When O interstitial in amorphous InGaZnO₄ (site hosting a peroxide anion at net defect charge 0, cation–O distances 1.88 Å (Ga) and 2.07 Å (Zn) for one atom, 2.00 and 2.22 Å (both Zn) for the other) is calculated with DD-PBE0 (remark: a learned potential made the glass; not checked against measurements, and a related check on crystals missed; a single hole may be bound too weakly; one site in one model; includes a lasting rearrangement of the glass; a lower form of another sort isn't counted), the transition level below conduction band (0/-1) is 1.24 eV.